DFT results

Task: estimate the HSE06 ΔSCF on r²SCAN+rVV10 geometries result for a surface O atom (bonded to Si, and to Si of the adsorbate; 0.4 Å below the adsorbate-free surface's top heavy atom) beside the adsorbed product of the step O-SiH2I* + H2O → O-SiH2(OH)* + HI (earlier: SiH2I2 binds at O-H and loses I as HI) on a-SiO2 (4.1 OH/nm²) (surface concentration Γ = 0.69 nm⁻²) (remark: its lab check passed, but had no case like this; one small patch, and a learned potential made the glass; the surface is metastable, as it has a lower form; the product may have lower forms).
Answer: core-level O 1s binding energy (from the vacuum level of the adsorbate-free surface, calibrated to one measured line) 538.11 eV and core-level O 1s binding-energy shift (relative to the substrate's own line) -0.06 eV